According to HSE06 on r2SCAN+rVV10 geometries, zinc blende AlN with Zn on 12.5% of the cation sites and Zr on 12.5% of the cation sites (stress-free, one quasi-random Al36Zn6Zr6N48 cell) (remark: not checked against measurements) has a VBO vs. wurtzite phase, anion-site alignment of -0.30 eV and a ΔCBM vs. wurtzite, anion alignment of -0.11 eV.